DFT results

RPA@r²SCAN predicts that Ca1 Na1 P1 [F-43m, No. 216] has a formation energy per atom of -0.96 eV per atom.
MACE-MPA-0 (machine-learned potential) gives Ge6 Ni6 Zr1 [P6/mmm, No. 191] a formation energy per atom of -0.37 eV per atom.
AM05 predicts that Cs1 Ge1 I1 O6 [P312, No. 149] has a formation energy per atom of -0.97 eV per atom.
rev-vdW-DF2 gives C26H10N4Te4 [P-1] (remark: doubtful: it includes the strain energy of another functional's geometry) a formation energy per atom of 0.30 eV per atom.
DFT-r2SCAN predicts that Br2 Cu1 Fe1 I2 [P1, No. 1] has a formation energy per atom of -0.62 eV per atom.
DFT-PBEsol predicts that As4 Be1 Mg1 Pb1 Sn1 [P1, No. 1] has a formation energy per atom of -0.11 eV per atom.
PET-OMat-S (machine-learned potential) gives HfTa2VC3 [R3m] a formation energy per atom of -0.64 eV per atom.
MACE-MPA-0 (machine-learned potential) gives Al3 As1 In1 N3 [P3m1, No. 156] a formation energy per atom of -0.66 eV per atom.
SCAN gives BaSrCa2Te8 [P422] (remark: doubtful: it includes the strain energy of another functional's geometry) a formation energy per atom of -1.25 eV per atom.
BEEF-vdW predicts that Ga1 Ni1 W6 [Pm-3, No. 200] has a formation energy per atom of 0.12 eV per atom.
RPA@r²SCAN gives C2 Hf1 Se2 Ti3 [P3m1, No. 156] a formation energy per atom of -1.20 eV per atom.
DFT-PBEsol predicts that Au2 In1 Sn1 [R-3m, No. 166] has a formation energy per atom of -0.14 eV per atom.
DFT-r2SCAN gives Ge3 O8 Pb1 [C2/m, No. 12] a formation energy per atom of -1.58 eV per atom.
DFT-PBEsol predicts that Ge2 Mg2 S3 Se1 [R-3m, No. 166] has a formation energy per atom of -0.83 eV per atom.
SevenNet-l3i5 (machine-learned potential) gives zinc metasilicate (ZnSiO₃) [R32, No. 155] a formation energy per atom of -2.01 eV per atom. In experiments on ZnSiO3 (phase not stated), the formation enthalpy is -1260 kJ/mol (298 K).
AM05 predicts that Ba1 Pb3 S4 [P4/mmm, No. 123] has a formation energy per atom of -1.02 eV per atom.
SG4 gives Li1 Ru1 Si1 V1 [F-43m, No. 216] a formation energy per atom of -0.53 eV per atom.
PET-OMat-S (machine-learned potential) predicts that Mo6AlSi [P4/mmm] has a formation energy per atom of 0.02 eV per atom.
r²SCAN+rVV10 predicts that Cr2BiTe6 [P-31m] has a formation energy per atom of -0.25 eV per atom.
MACE-MPA-0 (machine-learned potential) gives Mo1 Ni1 Si3 Ti1 [Amm2, No. 38] a formation energy per atom of -0.38 eV per atom.
HSE06+D3(BJ) gives Ge5 S1 Se5 Te4 [P3m1, No. 156] (remark: doubtful: it includes the strain energy of another functional's geometry) a formation energy per atom of -0.06 eV per atom.
DFT-HSE06 gives Co2 Ir3 Mo1 [C2/m, No. 12] (remark: doubtful) a formation energy per atom of -0.03 eV per atom.
DFT (LDA) gives Al1 C1 Y1 [Cmcm, No. 63] (remark: doubtful: it includes the strain energy of another functional's geometry) a formation energy per atom of -0.46 eV per atom.
DFT-HSE06 gives Pb4SSe3 [Cmmm] a formation energy per atom of -0.59 eV per atom.
PET-OMat-S (machine-learned potential) gives Cu2 Fe1 Mn1 Te4 [P-42m, No. 111] (remark: doubtful: it relaxed to a cell whose proportions differ from the given one's by over 8%) a formation energy per atom of -0.07 eV per atom.
DFT-PBEsol predicts that Hg3SnS4 [Pm-3m] (remark: doubtful) has a formation energy per atom of -0.19 eV per atom.
DFT-r2SCAN predicts that Ca3 O7 Ti2 [I4/mmm, No. 139] has a formation energy per atom of -3.37 eV per atom. Experimentally, Ca3 O7 Ti2 (Cmc21) has a formation enthalpy of -3950.5 kJ/mol, or -3.412 eV/atom (298 K).
DFT-PBEsol predicts that Ta4Mo3 [I4/mmm] has a formation energy per atom of -0.17 eV per atom.
HSE06+D3(BJ) predicts that C23H11F5Se2S2 [P-1] has a formation energy per atom of -0.15 eV per atom.
PET-OMat-S (machine-learned potential) gives Co5 Si3 U1 [P4/mmm, No. 123] a formation energy per atom of -0.44 eV per atom.
PET-OMat-S+D3(BJ) (machine-learned potential) predicts that Cu1 Hg1 Li1 S4 Si1 [I-4, No. 82] has a formation energy per atom of -0.72 eV per atom.
MACE-MPA-0 (machine-learned potential) predicts that indium antimonide (InSb) [P-6m2, No. 187] has a formation energy per atom of 0.11 eV per atom. Experimentally, InSb (F-43m) has a formation enthalpy of -30.5 kJ/mol (298.15 K).